a regular Si-Si bond with added N near the interface of nitrided SiO2 on Si(001) (1.2 Å into the Si from interface 1) was studied in HISS (remark: one site in one model; shallow levels aren't counted), where its stable charge with the Fermi level at the VBM of Si equals 0.00 e and its stable charge with the Fermi level at the CBM of Si equals -1 e.